First-principles data

According to v2-sregTM, the (1 0 0) facet of Ta-Ru-Co compound TaRuCo2 in I4/mmm (7.4 Å thick) has an electronic density of states near the Fermi level (within about 0.2 eV) of 1.164 states/eV per atom.

According to r²SCAN+rVV10, the (1 0 0) facet of V-Ni compound V2Ni3 in Cmcm (12.6 Å thick) has an electronic density of states near the Fermi level (within about 0.2 eV) of 0.784 states/eV per atom, a spin polarization P close to the Fermi level of 7.89 % and a maximum local spin moment of 1.101 μ_B.

At the GGA-PBEsol level, the (11-20) facet of barium calcium nickel germanide (BaCaNi4Ge2) in P-6m2 (6.1 Å thick) (remark: doubtful) shows an electronic density of states near the Fermi level (within about 0.2 eV) of 0.665 states/eV per atom.

At the HSE level, the (0001) facet of Ti-Ta-Mo compound Ti6Ta2Mo in P-3 (8.4 Å thick) (remark: doubtful: the cells may differ in a second way, such as a distortion that only some of them made, so their differences needn't come from the stated change) shows an electronic density of states near the Fermi level (within about 0.2 eV) of 0.854 states/eV per atom.